| compound | case | functional | remark | result |
|---|---|---|---|---|
| amorphous SiO2 with 4.1 OH/nm² | reaction O-[C4H12NSi]* + Ti(NMe2)4 → O-Ti(NMe2)3* + [C4H12NSi]NMe2 (Ti(NMe2)4 = tetrakis(dimethylamido)titanium) at a full inhibitor layer of bis(dimethylamino)dimethylsilane (bound by SiMe2(NMe2)2 + H* → SiC4H12N* + C2H7N; 2.1 per nm²), less one molecule per cell,, 1.45 nm² of surface per supercell | HSE06-D3(BJ)//r²SCAN+rVV10 | not checked against measurements; one patch of a glass that a learned potential made; the reference layer relaxed to a lower form; the slab has a lower form | ΔEr for forming the adsorbed products from the non-interacting reactants 0.06 eV; energy of the separated products relative to the separated reactants -0.25 eV |
| interstitial H in amorphous InGaZnO4 | 168-atom sample no. 5, Fermi level at the conduction band minimum, against ½H2 | HSE06 | a learned potential made the glass; not checked against measurements; includes a lasting rearrangement of the glass | formation energy of a hydroxyl with two nearby trapped electrons at the most stable site in charge state -1 -0.48 eV |